## ScBi2FeO6 (R3)
SCAN results
orientationally averaged effective hole mass (harmonic average): 1.714 mₑ
maximum local spin moment: 4.100 μB

## ordered Mg0.5Zn0.5O (P-4m2), +1.2% biaxial strain in the (001) plane
optB88-vdW results
orientationally averaged effective hole mass (harmonic average): 0.793 mₑ
energy difference ΔE with respect to the unstrained lattice: 1.218 meV atom⁻¹
average in-plane stress (tensile positive): 1.099 GPa

## LaLuS3 (C2/m)
PBEsol results
orientationally averaged effective hole mass (harmonic average): 0.411 mₑ

## Ag2TiWS6 (R3)
rev-vdW-DF2 results
orientationally averaged effective hole mass (harmonic average): 0.877 mₑ

## ordered CsTa0.5Nb0.5O3 (P4/mmm)
RPBE results
remark: doubtful
orientationally averaged effective hole mass (harmonic average): 2.181 mₑ

## PbMgSSe (Pmm2)
PBE results
remark: doubtful
orientationally averaged effective hole mass (harmonic average): 0.546 mₑ

## TiGe3O8 (C2/m), +1% biaxial strain in the (010) plane
r2SCAN results
orientationally averaged effective hole mass (harmonic average): 1.495 mₑ
energy difference ΔE with respect to the unstrained lattice: 2.092 meV atom⁻¹
average in-plane stress (tensile positive): 3.846 GPa

## ordered InSe0.5S0.5 (P-6m2), +2% biaxial strain in the (0001) plane
r²SCAN+rVV10 results
orientationally averaged effective hole mass (harmonic average): 0.201 mₑ
energy difference ΔE with respect to the unstrained lattice: 6.171 meV atom⁻¹
average in-plane stress (tensile positive): 1.740 GPa

## ordered In0.5Al0.5N (P3m1)
PBEsol results
orientationally averaged effective hole mass (harmonic average): 0.428 mₑ

## ordered Hf0.5Zr0.5GeO4 (C2/m)
r²SCAN+D3(BJ) results
remark: doubtful
orientationally averaged effective hole mass (harmonic average): 1.295 mₑ

## ordered AlP0.5As0.5 (P2_13)
PBE results
orientationally averaged effective hole mass (harmonic average): 0.209 mₑ
G_VRH: 46.11 GPa
isotropic Young's modulus in the Voigt–Reuss–Hill (VRH) scheme: 113.9 GPa
second-order elastic constant C11: 130.8 GPa
second-order elastic constant C12: 42.11 GPa

## monoclinic hafnium oxide, +2% uniaxial strain along [010]
PBE results
remark: doubtful
orientationally averaged effective hole mass (harmonic average): 2.678 mₑ